DFT results

tetragonal MnPtZn₂ [I4/mmm], pressure: 3 GPa by DFT (PBEsol) -> DOS within ~0.2 eV of EF 0.299 states/eV per atom, average vF 6.216 10⁵ m/s, spin polarization ratio near the Fermi energy -26.09 %, Voigt–Reuss–Hill shear modulus 67.23 GPa, polycrystalline Young's modulus (Hill) 178.9 GPa, single-crystal elastic constant C11 272.7 GPa